Computed values

DFT-HSE06 gives GaTi$_{3}$(111) surface in Pm-3m, cubic (13.7 Å thin film) a work function Φ of 4.3 eV.

HISS gives Sn$_{3}$Se$_{4}$(001) surface in C2/m, monoclinic (18.6 Å thin film) a work function Φ of 5.3 eV.

DFT-HSE06 predicts that AgPtRu$_{2}$(11-20) surface in R3m, rhombohedral (5.4 Å thin film) has a work function Φ of 4.6 eV.

TASK predicts that In$_{2}$IrO$_{6}$(001) surface in Pnnm, orthorhombic (13.1 Å thin film) has a work function Φ of 4.7 eV.